First-principles data

CaCoGe (space group P4/nmm), pressure: 6 GPa; DFT-PBEsol; bulk modulus 101 GPa